Simulation summary

transition-state theory on rev-vdW-DF2//r2SCAN+rVV10 run on clean (0001) surface of ruthenium, reaction Hf(MeCp)2Me(OMe) → C14H19HfO* + H* (by C-H scission; Hf(MeCp)2Me(OMe) = methoxo(methyl)bis(methylcyclopentadienyl)hafnium) at a full inhibitor layer of butylphosphonic acid (bound by BuPO3H2 → PC4H10O3* + ½ H2; 5.7 per nm²), less one molecule per cell,, A = 1.57 nm², P = 10 Pa (remark: not checked against measurements; a higher saddle may lie on the way; an unconfirmed saddle; the reference layer relaxed to a lower form; with estimated vibrations) finished: Arrhenius activation energy of the reaction from the adsorbed state at 250 °C = 3.09 eV, log10(k/s⁻¹) from the adsorbed state at 250 °C = -19.2, log10 γ (γ = reaction probability per collision) at 250 °C = -32.1